First-principles data

Ru(0001) (clean surface), surface Ru atom (bonded to 9 Ru, and to O of the adsorbate; level with the adsorbate-free surface's top heavy atom) beside reacted MeCHO (split into C2H3O (on Ru) and H (on Ru)), coverage 0.99 × 10¹⁴ cm⁻² by PBEsol ΔSCF on r2SCAN+rVV10 geometries (remark: other products may be lower) => Ru 3d5/2 BE (vs. EF, one-point calibration to experiment) 279.87 eV, XPS chemical shift of Ru 3d5/2 from the substrate component -0.12 eV